{"formula": "amorphous Al65P24B11 oxide", "xc": "r2SCAN+rVV10", "remark": "a learned potential made the glass", "electronic dielectric constant": 2.51, "static dielectric constant": 6.16}